First-principles data

[r2SCAN meta-GGA] 4H-silicon carbide, antisite carbon on the silicon sublattice paired with a magnesium dopant on a silicon site (CSi–MgSi), 4H polytype, charge 0, C1 but nearly Cs symmetry, local vibrational mode: the 3rd highest of 4, mostly of atoms other than the defect's C, in a phonon gap (remark: its lab check passed, but had no case like this; the ground state's spin is unsure): harmonic vibrational wavenumber = 681 cm^-1